DFT results

At the DFT (r2SCAN) level, the titanium nickel arsenide TiNiAs (P$\bar{6}$2m, No. 189) shows a size of the Ni NMR quadrupolar coupling C$_Q$ of 1.76 MHz and a highest zero-field quadrupole resonance frequency of the Ni nuclei of 0.968 MHz.